Crystal  Case  Functional  Remark  log10 of the rate constant (s⁻¹) for reaction from the adsorbed state at 100 °C  log10 of the rate constant (s⁻¹) for reaction from the adsorbed state at 200 °C  log10 of the rate constant (s⁻¹) for reaction from the adsorbed state at 300 °C  log10 of the rate constant (s⁻¹) for reaction from the adsorbed state at 400 °C
Si(100)-(2×1):H (one H per dimer atom)  reaction Si-H* + GaEt3 → Si-GaEt2* + C2H6 (ligand exchange on a hydrogen-ended surface), slab area 1.18 nm² per cell  transition-state theory on r2SCAN+rVV10  not checked against measurements  0.7  3.2  4.9  6.1